{"compound": "Ba2Ir3Ge3", "space_group": "P63/mcm", "method": "r²SCAN+rVV10", "calculated density [g/cc]": 8.58, "E_hull (compound itself excluded from the hull) [meV/atom]": 290, "cohesive energy Ec [eV per atom]": 5.32, "density of states at the Fermi level [per eV per atom]": 0.36}